Calculated properties

AlCo2SbTa2 in I-42d, #122, calculated at 300 K by r²SCAN -> cutoff frequency for 50% of the phonon heat transport in 100 nm grains 87 1/cm, cutoff frequency for 90% of the phonon heat transport in 100 nm grains 175 1/cm
KLiMnO2 in C2/m, at 300 K by r2SCAN+U -> cutoff frequency for 50% of the phonon heat transport in 100 nm grains 84 1/cm, cutoff frequency for 90% of the phonon heat transport in 100 nm grains 269 1/cm
wollastonite (CaO3Si) in P-1, #2, calculated at 600 K by r²SCAN -> cutoff frequency for 50% of the phonon heat transport in 100 nm grains 79 1/cm, cutoff frequency for 90% of the phonon heat transport in 100 nm grains 463 1/cm
PaS8Sc3Tl3 in R-3m, #166, calculated at 300 K by r2SCAN+rVV10 -> cutoff frequency for 50% of the phonon heat transport in 100 nm grains 70 1/cm, cutoff frequency for 90% of the phonon heat transport in 100 nm grains 249 1/cm